Simulation summary

In-Ga-Zn oxide (amorphous, 5:1:6 metal atomic ratio), O atom (neighbours Zn at 2.00 Å (which has 3 O), In at 2.11 Å (5 O), Zn at 2.17 Å (5 O), In at 2.31 Å (6 O); 2.94 Å from the defect) at an O vacancy (charge +1; the missing O was bonded to 4 Zn; nearest metals Zn at 1.8 Å, Zn at 1.8 Å, Zn at 1.9 Å, Zn at 2.1 Å and Ga at 3.4 Å); LAK on r²SCAN geometries (remark: not checked against measurements; a learned potential made the glass; it may ionize in a larger cell; this form is never the stable one in HSE06); isotropic ¹⁷O hyperfine coupling: -38.8 MHz; principal ¹⁷O hyperfine value (smallest in size): -31.7 MHz; principal ¹⁷O hyperfine value (middle in size): -32.0 MHz; principal ¹⁷O hyperfine value (largest in size): -52.8 MHz